Computed values

r2SCAN+rVV10 predicts that a free-standing (101) film of 6 cation layers cut from polar orthorhombic (Pca21) Hf0.5Zr0.5O2 (polar axis c, Hf and Zr in alternate planes, with 1 × (OH⁻ added on the positive face and H⁺ added on the negative face) per 37 Å² cell) (remark: not checked against measurements; sensitive to the arrangement of H) has a vacuum level at the polarization's positive face minus that at its negative face of 0.03 eV and a change in ionisation energy from the bare film (from the bulk band edge, mean of both faces) of -0.73 eV.
r2SCAN+rVV10 gives a free-standing (111) slab of polar orthorhombic (Pca21) HfO2 with 4 cation layers (polar axis c, with 4 H2O taken up on each face and 1 × (H⁺ taken off on the positive face and H⁺ added on the negative face) per 45 Å² cell) (remark: not checked against measurements; some molecules are loosely bound and turn easily; sensitive to the arrangement of H) a vacuum level at the polarization's positive face minus that at its negative face of 0.94 eV and a change in ionisation energy from the bare film (from the bulk band edge, mean of both faces) of -1.64 eV.